At the r2SCAN level, TlScS<sub>2</sub>O<sub>8</sub> in P-3m1 shows a high-frequency dielectric constant of 2.84.